DFT (PBE) gives ZrVN$_{2}$ (space group P-6m2) (remark: doubtful) a Fermi velocity averaged over the Fermi surface of 2.941 10⁵ m/s. WC gives Co2FeIn (space group Fm-3m) (on the lattice of Co2FeAl) a Fermi velocity averaged over the Fermi surface of 5.331 10⁵ m/s and a max. atomic spin moment m$_{s}$ of 2.701 Bohr magnetons. TPSS gives rock-salt EuS (space group Fm-3m) (-0.8% uniaxial strain along [111]) a Fermi velocity averaged over the Fermi surface of 1.415 10⁵ m/s and a max. atomic spin moment m$_{s}$ of 6.401 Bohr magnetons. DFT (PBEsol) predicts that Ag$_{3}$Sb (space group Pm-3m) (remark: doubtful) has a Fermi velocity averaged over the Fermi surface of 10.67 10⁵ m/s. DFT (r2SCAN) gives Zr$_{2}$SiGe (space group Pmmm) (remark: doubtful) a Fermi velocity averaged over the Fermi surface of 4.769 10⁵ m/s. DFT (r2SCAN) gives LiGa$_{3}$ (space group Pm-3m) (remark: doubtful) a Fermi velocity averaged over the Fermi surface of 13.40 10⁵ m/s. PW91 gives CoAg$_{3}$ (space group Pmm2) (+3% strain along the [100] axis, no transverse cell relaxation) (remark: doubtful) a Fermi velocity averaged over the Fermi surface of 2.548 10⁵ m/s. DFT (LDA) predicts that AuSbS$_{2}$ (space group C2/m) (4 GPa) (remark: doubtful) has a Fermi velocity averaged over the Fermi surface of 8.276 10⁵ m/s. PW91 gives Mn$_{2}$CoNi (space group Pmmm) (remark: not the ground state; doubtful) a Fermi velocity averaged over the Fermi surface of 2.444 10⁵ m/s. DFT (PBEsol) gives hcp Re (space group P63/mmc) a Fermi velocity averaged over the Fermi surface of 5.544 10⁵ m/s. DFT (LDA) predicts that La3Sc (space group Imm2) (+2.4% uniaxial strain along [010]) has a Fermi velocity averaged over the Fermi surface of 1.850 10⁵ m/s. DFT (PBE) gives PtAu (space group P-6m2) ((0001) biaxial strain, ε = +2.25%) a Fermi velocity averaged over the Fermi surface of 6.206 10⁵ m/s and a mean biaxial stress (tension positive) of 5.870 GPa. vdW-DF-cx gives MnFeNi (space group Imm2) (remark: doubtful) a Fermi velocity averaged over the Fermi surface of 2.202 10⁵ m/s. DFT (r2SCAN) predicts that Ti$_{2}$Ag (space group I4/mmm) (in the unit cell of Zr$_{2}$Ag) has a Fermi velocity averaged over the Fermi surface of 3.287 10⁵ m/s. DFT (r2SCAN) predicts that δ-niobium(III) nitride (remark: doubtful) has a Fermi velocity averaged over the Fermi surface of 8.497 10⁵ m/s. DFT (LDA) predicts that L10 NiCu (space group P4/mmm) (uniaxial [110] strain of +1%) has a Fermi velocity averaged over the Fermi surface of 2.932 10⁵ m/s, a total energy per atom referenced to zero strain of 0.348 meV atom⁻¹ and a uniaxial tensile stress (negative in compression) of 1.194 GPa. DFT (r2SCAN) predicts that CsCl-type TiFe ((001) in-plane biaxial strain of +3.6%, no out-of-plane cell relaxation) has a Fermi velocity averaged over the Fermi surface of 5.341 10⁵ m/s, a total energy per atom referenced to zero strain of 49.49 meV atom⁻¹ and a mean biaxial stress (tension positive) of 15.96 GPa. DFT (LDA) gives merenskyite (palladium ditelluride) (3 GPa) (remark: doubtful) a Fermi velocity averaged over the Fermi surface of 6.604 10⁵ m/s. DFT (LDA) predicts that AgCuAl2 (space group P4mm) (on the lattice of AgCuIn2) (remark: doubtful) has a Fermi velocity averaged over the Fermi surface of 9.183 10⁵ m/s. DFT (LDA) predicts that Li2InSb (space group P4/mmm) (+1.6% biaxial strain in the (001) plane) (remark: doubtful) has a Fermi velocity averaged over the Fermi surface of 9.505 10⁵ m/s. DFT (LDA) predicts that hcp Ni (space group P63/mmc) (-1.6% uniaxial strain along [1-100]) (remark: doubtful) has a Fermi velocity averaged over the Fermi surface of 2.042 10⁵ m/s. LAK gives HfTiSi$_{2}$ (space group Cmmm) (remark: doubtful) a Fermi velocity averaged over the Fermi surface of 4.246 10⁵ m/s. LAK predicts that Fe$_{3}$Co (space group Pm-3m) (in the unit cell of Fe$_{3}$Pt) (remark: doubtful) has a Fermi velocity averaged over the Fermi surface of 3.350 10⁵ m/s. rSCAN gives HfTiN$_{2}$ (space group P-6m2) (remark: doubtful) a Fermi velocity averaged over the Fermi surface of 4.222 10⁵ m/s. LDA+SOC gives hexagonal close-packed vanadium metal (remark: doubtful) a Fermi velocity averaged over the Fermi surface of 3.146 10⁵ m/s. DFT (PBE) predicts that HfWSbP (space group Imm2) has a Fermi velocity averaged over the Fermi surface of 4.255 10⁵ m/s. DFT (PBE) gives CrB-type SrSi (space group Cmcm) (remark: doubtful) a Fermi velocity averaged over the Fermi surface of 3.589 10⁵ m/s. DFT (r2SCAN) gives NiNbMo$_{2}$ (space group Fm-3m) (remark: doubtful) a Fermi velocity averaged over the Fermi surface of 2.270 10⁵ m/s. DFT (PBE) gives WC-type vanadium(III) nitride (space group P-6m2) a Fermi velocity averaged over the Fermi surface of 2.423 10⁵ m/s. SCAN predicts that IrCu2 (space group P-3m1) (-4.5% biaxial strain in the (0001) plane, other dimensions held) (remark: doubtful) has a Fermi velocity averaged over the Fermi surface of 5.448 10⁵ m/s. RPBE predicts that L12 LaPb$_{3}$ (space group Pm-3m) (remark: doubtful) has a Fermi velocity averaged over the Fermi surface of 4.896 10⁵ m/s. DFT (PBEsol) predicts that CdAgCu$_{2}$ (space group P4/mmm) (remark: doubtful) has a Fermi velocity averaged over the Fermi surface of 11.25 10⁵ m/s.